Calculated properties

* GeNiSi₂Ti₂ in C2: PBEsol (remark: doubtful: the cell and its end members may not have kept one structure) Ti₂GeSi₃–Ti₂GeNi₃ mixing energy (C2 endmembers as reference) 136.9 meV per atom